Compound, Theory, Remark, Result
P4/nmm ZrS(001) on Immm CsS(011), r2SCAN+rVV10 with HSE06 band edges, this method failed a lab check: a barrier's change between two metals on one substrate, electron barrier 1.91 eV; hole barrier 0.79 eV
molybdenum mononitride (10-10) contact to copper tantalum selenide (100), r2SCAN+rVV10 with HSE06 band edges, this method failed a lab check: a barrier's change between two metals on one substrate, electron barrier 1.11 eV; hole barrier 1.28 eV
V₃Sn (110) contact to tetragonal barium titanate (110), r2SCAN+rVV10 with HSE06 band edges, this method failed a lab check: a barrier's change between two metals on one substrate, electron barrier 0.04 eV; hole barrier 3.24 eV
1L molybdenum disulfide–a-Zr₀.₆Y₀.₄O₁.₈ interface, r2SCAN with hybrid band edges, a learned potential made the glass; this method failed its lab check, electron barrier 2.706 eV; hole barrier 0.896 eV
TiSi on Ga2AsP(001), r2SCAN with HSE06 band edges, this method failed a lab check: a barrier's change between two contacts on one III–V crystal; this method failed a lab check: a barrier's change between two nitrides or other such compounds on Si or Ge, electron barrier 0.94 eV; hole barrier 0.87 eV
TaIr3 on SiGe(110), r2SCAN with HSE06 band edges, this method failed its lab check, electron barrier 0.92 eV; hole barrier 0.12 eV
palladium (111) contact to niobium dioxide (101), r2SCAN+rVV10 with HSE06 band edges, this method failed a lab check: a barrier's change between two metals on one substrate, electron barrier 0.34 eV; hole barrier 1.18 eV
iron (110) on a hafnium oxide (111) (baddeleyite type) substrate, r2SCAN+rVV10 with HSE06 band edges, -, electron barrier 1.61 eV
TiAl3 on O-terminated diamond(001), r2SCAN with HSE06 band edges, this method failed its lab check, electron barrier 2.81 eV; hole barrier 2.49 eV
Ni₃Ge contact to zinc oxide (0001), r2SCAN with HSE06 band edges, this method failed its lab check, electron barrier 0.01 eV; hole barrier 2.49 eV
PtZn contact to germanium (110), r2SCAN with HSE06 band edges, this method failed its lab check, electron barrier 0.54 eV; hole barrier 0.11 eV
HfMo₂ contact to zinc oxide (0001), r2SCAN with HSE06 band edges, this method failed its lab check, electron barrier -0.04 eV; hole barrier 2.54 eV